Calculated properties

trigonal MgB2H2F6 (space group P-3), gap: HSE06, wavelength: 589, thickness: 500
functional: an independent-particle absorption spectrum (r2SCAN, shifted to HSE06's gap)
constringence: 109.4

monoclinic cadmium iodate (Cd(IO3)2) (space group C2/c), gap: HSE06, wavelength: 589, thickness: 500
functional: an independent-particle absorption spectrum (r2SCAN+rVV10, shifted to HSE06's gap)
constringence: 23.4